DFT results

1. cubic Ni2CoSn in Fm-3m: optB88-vdW E_f 0.1 eV/atom
2. orthorhombic Al3O4 in Imma: GGA-PBEsol (remark: doubtful: it includes the strain energy of another functional's geometry) E_f -2.7 eV/atom
3. tetragonal PdFePt3Ni3 in P-4m2: MACE-MPA-0 (machine-learned potential) E_f -0.1 eV/atom
4. monoclinic Hf2Ti2VN5 in C2/m: r²SCAN E_f -1.8 eV/atom
5. trigonal MgZn2S3 in P3m1: PBEsol+D3 (remark: doubtful: it includes the strain energy of another functional's geometry) E_f -1.1 eV/atom
6. hexagonal MoVSe4 in P-6m2: LDA (remark: doubtful: it includes the strain energy of another functional's geometry) E_f -0.7 eV/atom
7. monoclinic PtNiGeSi in Pm: PET-OMat-S (machine-learned potential) E_f -0.5 eV/atom
8. rhombohedral Ba2Gd3Al9 in R3m: PBE+U E_f -0.4 eV/atom
9. Mg3ZnO4 in P-3m1, P-3m1 order with 50% unlike pairs: SevenNet-l3i5+D3(BJ) (machine-learned potential) E_f -2.4 eV/atom
10. AlBiO4 in P3221: GGA-PBE E_f -1.5 eV/atom
11. monoclinic VW2Ge3Si3 in Cm: GGA-PBE (remark: doubtful: it includes the strain energy of another functional's geometry) E_f -0.2 eV/atom
12. ZrTaSi2 in P21/m: GGA-PBEsol E_f -0.7 eV/atom
13. NbSiCSn in P3m1: GGA-PBE (remark: doubtful: it includes the strain energy of another functional's geometry) E_f 0.6 eV/atom
14. monoclinic In6Se5S in Cm: PBE+D3 (remark: doubtful: it includes the strain energy of another functional's geometry) E_f -0.5 eV/atom
15. hexagonal disodium peroxide in P-62m: GGA-PBEsol E_f -1.1 eV/atom; vs measured: formation enthalpy = -510 kJ/mol for Na2O2 (hexagonal, 298 K)
16. rhombohedral ordered Cs2Sn0.5Ge0.5Cl6 in R-3m: LDA (remark: doubtful: it includes the strain energy of another functional's geometry) E_f -1.7 eV/atom
17. monoclinic Ge5HfN8 in Pm: revPBE E_f -0.1 eV/atom
18. monoclinic InGa3Al2P6 in Cm: GGA-PBE E_f -0.4 eV/atom
19. tetragonal HfTiVN3 in I4mm: GGA-PBEsol E_f -1.7 eV/atom
20. triclinic In3As2Sb in P1: LDA E_f -0.2 eV/atom
21. hexagonal YGe2 in P6/mmm: BLYP E_f -0.4 eV/atom
22. cubic Ti6IrAu in Pm-3: GGA-PBEsol E_f -0.5 eV/atom
23. monoclinic Li5TaO5 in C2/m: GGA-PBE (remark: doubtful: it includes the strain energy of another functional's geometry) E_f -2.3 eV/atom
24. SnGeS2 in R3m: rev-vdW-DF2 E_f -0.5 eV/atom